| compound | space group | system | functional | theoretical band gap [eV] |
|---|---|---|---|---|
| ordered LaP0.2As0.8 | Immm, #71 | (100)-oriented surface, slab thickness = 4.3 Å | DFT-HSE06 | 1.4 |